Simulation summary

According to PBEsol, NaTaN₂ (No. 166) (-2.4% biaxial strain in the (11-20) plane, other dimensions held) (remark: doubtful) has a conduction-band effective mass of 0.55 mₑ.
At the RPBE level, CdTe (+1% biaxial strain in the (001) plane) shows a conduction-band effective mass of 0.07 mₑ. Experimentally, unstrained CdTe (zincblende, F-43m) has an electron mass of 0.096 m_e (298 K).
At the PW91 level, perovskite KMgF3 (Pm-3m) (at 6 GPa) shows a conduction-band effective mass of 0.52 mₑ.
According to PBE, ordered Cs₀.₂₅Rb₀.₇₅F (No. 221) has a conduction-band effective mass of 0.46 mₑ.
At the AM05 level, MgZnO2 (P4/mmm) (+2.4% biaxial strain in the (001) plane, other dimensions held) shows a conduction-band effective mass of 0.22 mₑ.
According to PBE, t-ZrO₂ (+3% uniaxial strain along [110]) has a conduction-band effective mass of 0.78 mₑ.
At the PBE level, B1 BaO shows a conduction-band effective mass of 0.51 mₑ. Experimentally, BaO (phase not stated) has an electron mass of 0.86 m_e (500 to 700 K, polaron, Hall mobility).
According to PBEsol, zinc-blende AlP (No. 216) (+2.4% uniaxial strain along [001]) has a conduction-band effective mass of 0.32 mₑ.
According to LDA, PbFCl-type CaFCl (+3% biaxial strain in the (001) plane) has a conduction-band effective mass of 0.64 mₑ.
According to TASK, TiNiSi (F-43m) (+1.2% uniaxial strain along [001]) (remark: doubtful) has a conduction-band effective mass of 0.93 mₑ.
At the r²SCAN+D4 level, ordered In₀.₅Al₀.₅P₀.₅As₀.₅ (No. 25) (-0.5% biaxial strain in the (001) plane) shows a conduction-band effective mass of 0.30 mₑ.
According to PBE, rock-salt CaS (No. 225) (+1.2% uniaxial strain along [001]) (remark: doubtful) has a conduction-band effective mass of 0.42 mₑ.
According to rSCAN, AlBPSb (No. 156) has a conduction-band effective mass of 0.27 mₑ.
According to GLLB-SC, ScAlN2 (P-4m2) (+1.5% biaxial strain in the (100) plane, other dimensions held) has a conduction-band effective mass of 0.73 mₑ.
According to r2SCAN, ordered Ga₀.₅Al₀.₅N (No. 160) (+1.6% biaxial strain in the (0001) plane) has a conduction-band effective mass of 0.23 mₑ.
At the PBE level, NaCl shows a conduction-band effective mass of 0.40 mₑ.